## Mn3FePt2 intermetallic in P4/mmm
MACE-MPA-0 (machine-learned potential) results
single-crystal elastic constant C44: 122.5 GPa
Hill-averaged Poisson ratio: 0.321
longitudinal wave speed c_L in a polycrystal: 4.646 km/s
transverse acoustic velocity v_T in polycrystalline form: 2.386 km/s
Debye temperature derived from elastic moduli: 331.1 K

## thortveitite-type indium disilicate
DD-RSH-CAM results
calculated bandgap energy: 6.58 eV

## Cr4Co8Sn3Si in R-3m
SevenNet-l3i5 (machine-learned potential) results
formation energy: -0.06 eV/atom

## hafnium vanadium antimonide (Hf6VSb2) in P-62m
DFT (r2SCAN) results
mean atomic volume: 21.0 A^3/atom

## full-Heusler Co2GaZr, +1% biaxial strain in the (001) plane
PBEsol+DMFT results
largest paramagnetic-state d-shell local moment at long times: 0.407 Bohr magnetons
largest instantaneous d-shell magnetic moment: 1.445 Bohr magnetons
quasiparticle mass renormalisation: 1.785

## TaCoNi intermetallic in Cmcm
MACE-MPA-0 (machine-learned potential) results
mean atomic volume: 13.1 A^3/atom

## sodium nickel oxide (Na2NiO2) in Immm
DFT (r2SCAN) results
maximum distance from Na to its first-shell neighbors: 2.308 Å

## FNSi2Zn6 in Fm-3m
WC results
formation energy: 0.08 eV/atom

## BaLaNiO6Sb in Cm, at 8 GPa
DFT (r2SCAN) results
magnetic moment per atom: 0.20 μB/atom

## AgNaTa2O6 in Amm2
DFT (PBEsol) results
calculated smallest valence-to-conduction band gap at the same k-point: 2.175 eV

## Zr5Cu2In intermetallic in I4/mmm, on the lattice of Zr5Cu2Al
SCAN+rVV10 results
D(E) averaged from about 0.2 eV below to about 0.2 eV above E_F: 0.807 states/eV per atom

## Pt2Cu2Mn intermetallic in R-3m, on the lattice of Pt2Cu2Al
DFT (r2SCAN) results
avg. NN distance r_NN: 2.595 Å
average nearest-neighbor distance at the 12-coordinate Mn site: 2.648 Å